First-principles data

## bare (110) face of tungsten, tricarbonyl(cycloheptatriene)molybdenum adsorbed on a full inhibitor layer of 3-hexyne (bound by hexyne → C6H9* + ½ H2; 3.4 per nm²), less one molecule per cell,, 1.48 nm² cell
r²SCAN+rVV10 results
remark: it binds more strongly between the inhibitors
shortest distance from the molecule's O to the surface's W: 2.31 Å
height of the precursor's Mo above the undisturbed layer's top heavy atom: 1.2 Å
net Bader charge of the adsorbed molecule: -0.13 e